tantalum molybdenum oxide Ta$_2$MoO$_8$ (Cmm2, orthorhombic)
functional: r²SCAN
electronic contribution to the dielectric constant from r2SCAN: 6.15